Computed values

With DFT (r2SCAN), we obtain for Ni5GaP (space group P4/mmm) an unscreened Drude ħω_p of 2.84 eV, a smallest principal Drude plasma energy ħω_p of 2.66 eV, a lowest bulk plasmon energy of 18.96 eV, a LSPR quality factor −ε′/ε″ (λ = 633 nm) of 0.39, a total solar absorptance of an opaque surface of 35 % and a fraction of daylight transmitted by a 10-nm-thick film of 23 %.
Calculations on Sr6ScGa(BO3)6 (space group R-3) with DFT (r2SCAN) yield an in-plane electron effective mass m*ab of 37 m_e.
Calculations on Cs2LiAgCl4 (space group P4mm) with r²SCAN+rVV10 shifted to the HSE06 gap yield a direct absorption edge (α = 1 μm⁻¹) of 5.09 eV, a calculated absorption threshold measured from the band-gap energy of 0.94 eV, a direct absorption edge (α = 10 μm⁻¹) of 5.99 eV, a coefficient of direct absorption for 589 nm light of 0.00 per μm and an ideal PCE at 0.5 μm absorber thickness (direct transitions only) of 0.0 %.
Calculations on Fr2TlYF6 (space group Fm-3m) with DFT (r2SCAN) yield a mean Fr Bader volume of 41.6 Å³, a mean Tl Bader volume of 27.7 Å³, a mean Y Bader volume of 12.1 Å³ and a mean F Bader volume of 17.5 Å³.
Calculations on Li2MnCl5 (space group Cm) with r²SCAN+U yield an electron DOS effective mass of 2.6 m_e, a conduction-band effective DOS at 300 K of 1e+20 cm⁻³, a spacing of the two lowest conduction bands in the spin channel of the CBM of 2.51 eV, a hole effective mass of 4.8 m_e, a hole density-of-states effective mass of 8.5 m_e and an effective density of states in the valence band at 300 K of 6.2e+20 cm⁻³.
With r²SCAN+rVV10, we obtain for CsRbS (space group P4/nmm) a Rb–S nearest-neighbor distance of 3.35 Å and a Cs–S nearest-neighbor distance of 3.48 Å.
With DFT (r2SCAN), we obtain for Mg2MnNi3 (space group P63/mmc) a mean Mg Bader volume of 5.8 Å³, a mean Mn Bader volume of 15.3 Å³ and a mean Ni Bader volume of 18.1 Å³.
Calculations on Nb3TeI7 (space group P63mc) with r²SCAN+rVV10 shifted to the HSE06 gap yield a long-wavelength index of refraction of 2.96, a high-frequency dielectric constant of 8.75, a n(589 nm) of 3.23, a static electronic birefringence of 0.230, an optical birefringence at 589 nm of 0.886 and a direct absorption edge (α = 1 μm⁻¹) of 1.31 eV.
With hybrid DFT (HSE06), we obtain for RaLa2Mn2O7 (space group I4/mmm) a calculated energy band gap of 0.00 eV.
With DFT (r2SCAN), we obtain for La3ScAl8 (space group R3m) an absorption cross section per particle volume (C_abs/V) for a small sphere immersed in water, 400 to 700 nm of 12 μm²/μm³ and an absorption cross section per particle volume (C_abs/V) for a small sphere immersed in water, 700 to 1350 nm of 3.8 μm²/μm³.
With DFT (r2SCAN), we obtain for Ca2PdZn4Si3 (space group P-4m2) a Pd 4d PDOS per atom integrated over occupied states of 9.5, a palladium 4d band centre (filled states only, Fermi level at zero) of -3.07 eV, a Zn 3d PDOS per atom integrated over occupied states of 10, a zinc 3d band centre (filled states only, Fermi level at zero) of -7.69 eV, a Si 3p PDOS per atom integrated over occupied states of 4.0 and a silicon 3p band centre (filled states only, Fermi level at zero) of -2.95 eV.
With DFT (r2SCAN), we obtain for LaMn2GeP (space group I4mm) an electronic density of states at the Fermi level N(EF) of 0.39 per eV per atom.
Calculations on CuCr(NH3)4O4 (space group C2/c) with r²SCAN+rVV10 yield an electron effective mass of 19.00 m_e.
With hybrid DFT (HSE06), we obtain for MnSc2UO8 (space group Cmmm) a maximum absolute site-projected moment within Mn spheres of 2.64 Bohr magnetons.
Calculations on ZrTiCo2 (space group Fm-3m) with DFT (r2SCAN) yield an unscreened Drude ħω_p of 4.60 eV, a lowest bulk plasmon energy of 15.31 eV, a total solar absorptance of an opaque surface of 48 %, a fraction of daylight transmitted by a 10-nm-thick film of 23 % and a mean imaginary part of the interband dielectric function from 800 to 2500 nm of 17.
With r²SCAN+rVV10, we obtain for Ba2RhN (space group P4/mmm) a mean Ba Bader volume of 36.1 Å³, a mean Rh Bader volume of 33.7 Å³ and a mean N Bader volume of 12.8 Å³.